With PET-OMat-S (machine-learned potential), we obtain for the (11-20) surface of GaN₂Sc (P3m1, no. 156) (10.1 Å thick film) a specific surface energy of 1.28 J/m².

Calculations on the (100) surface of TiTaSi2 (Immm) (7.1 Å film) with WC (remark: doubtful: it includes the strain energy of another functional's geometry) yield a specific surface energy of 2.23 J/m².